[PBEsol (partly with r²SCAN force constants) + T-matrix and Boltzmann transport] zinc-blende InAs (F-43m), La on In's site, neutral, 1e20 defects/cm³ (remark: the same calculation in r2SCAN missed its lab check; from a small supercell, whose images affect the defect strongly; the host's gap nearly or wholly closes in this functional): lattice thermal conductivity at 300 K (with only the defect's mass change) = 20.0 W/(m K), lattice thermal conductivity at 300 K (with only the defect's force-constant change) = 8.63 W/(m K)
[HSE06 (partly with r²SCAN force constants) + T-matrix and Boltzmann transport] cubic gallium(III) arsenide, tantalum substituting for gallium, charge +1, 1 unpaired electron, no free-carrier scattering, 1e20 defects/cm³ (remark: the same calculation in r2SCAN missed its lab check on dopants that give free carriers; leaves out scattering by the defect's spin or reorientation; from a small supercell, whose images affect the defect strongly; rough, as its distortion may be an artifact of one k-point; the force constants are rough): lattice thermal conductivity at 300 K (with only the defect's mass change) = 28.8 W/(m K)